First-principles data

| Compound | Space group | System | Method | Result |
|---|---|---|---|---|
| CdAlSiN3 | P21 | -3% biaxial strain in the (100) plane | HSE06 | longest distance from Al to its first shell of neighbours 1.879 Å; strain normal to the (100) plane 2.414 % |
| TiSiC2 | No. 115 | - | LDA | calculated smallest direct gap 0.200 eV |